Q: What does PBEsol give for Ga2 Mg1 Ti1 (P4/mmm, no. 123) (uniaxially strained by +1.6% along [001])?
A: The lowest Γ-point phonon frequency excluding acoustic modes (imaginary reported as negative) is 147.6 cm^-1.